Calculated properties

Q: What does DD-r2SCAN give for the N_O-Hᵢ complex in monoclinic HfO₂ [P2₁/c, monoclinic] (3-fold Hf-coordinated O site, mean distance 2.08 Å, total magnetic moment 1 μB for q = +1 and 0 μB for q = 0) (remark: one charge is never the lowest (negative U); such values missed their lab check)?
A: The Eem^vert (e⁻ capture, initial q = +1) is 3.48 eV and the vertical excitation energy from the defect level to the CBM, initial charge state 0 is 6.15 eV.